Calculated properties

| Formula | System | Theory | Minimum Cl-Ag distance between adsorbate Cl and surface Ag [angstrom] |
|---|---|---|---|
| Cl* on clean Ag(111) | coverage 0.87 per nm² | r2SCAN+rVV10 | 2.63 |